Calculated properties

| Compound | System | Functional | Remark | Si(adsorbate)-Ru(surface) bond distance [Å] | Vertical offset Δz from the highest non-H atom of the pre-adsorption surface [Å] |
|---|---|---|---|---|---|
| pristine ruthenium (0001) substrate | Si atom (bonded to 3 Ru of the surface) of the adsorbed product of the step SiH2* → SiH* + H* (earlier: SiH4 dissociates at its bond to H, then the fragment gives H to the face), coverage 0.99 per nm² | r2SCAN+rVV10 | one H had left the Si atom beforehand, which the equation doesn't show; the product may have lower forms | 2.33 | 1.7 |